tetragonal SnSi5 (space group I-4m2, no. 119) by GGA-PBEsol (remark: doubtful: two programs disagree under PBEsol) -> c-axis κ_lat at room temperature 24.97 W/(m·K)
Cs2SrMg2S4 (space group C2/m), -0.8% biaxial strain in the (001) plane by PBEsol+D3(BJ) -> calculated band-gap energy 2.9 eV
cubic PdNiSb (space group F-43m, no. 216) by MACE-MPA-0 (machine-learned potential) (remark: without LO-TO splitting) -> ω_max(Γ) 197 cm⁻¹
Cd3ZnS2Te2 (space group P3m1) by LAK -> directionally averaged hole effective mass (harmonic mean) 0.349 m_0